Within DFT (LDA), a (010)-oriented VCr5 surface (Cmmm) (slab thickness = 12.0 Å) is found to have a DOS within ~0.2 eV of EF of 0.810 states/eV per atom.
Within SevenNet-0 (machine-learned potential), the (100) surface of RbMgBi (P4/nmm) (7.4 Å film) is found to have a surface formation energy of 0.30 J/m2.
Sn2SSe3 (Cm) was studied in HISS (remark: doubtful), where its average electron effective mass equals 0.54 m₀.
Within DFT (LDA), Cu substituting for Mg in Mg2Cd3S4Te (I-4m2) (25% Cu) (remark: doubtful: the moment doesn't fit the electron count, so bands are partly filled on this k-mesh) is found to have a computed max. energy gap near EF of 0.969 eV and a computed gap between the highest occupied and lowest unoccupied levels of 0.000 eV.
Co2PdNi4 (R3m) was studied in DFT (PBEsol), where its unit-cell parameter a equals 2.515 Å, its lattice constant c equals 42.67 Å, its density equals 9.786 g/cm3, its ⟨dNN⟩ equals 2.448 Å and its shortest interatomic distance equals 2.422 Å.
Within hybrid DFT (HSE06), the (11-20) surface of CdCN2 (R-3m) (5.3 Å film) is found to have a surface formation energy of 0.47 J/m2.
ZnHfO3 (R3c) was studied in hybrid DFT (HSE06), where its unit-cell parameter a equals 5.277 Å, its lattice constant c equals 14.30 Å, its density equals 8.433 g/cm3, its ⟨dNN⟩ equals 2.012 Å and its Hf–neighbour distance averaged over the 6 closest atoms equals 2.080 Å.
Within DFT (PBEsol), the (100) surface of Au5Ag2Cu (I4/mmm) (6.0 Å film) is found to have a surface formation energy of 1.27 J/m2.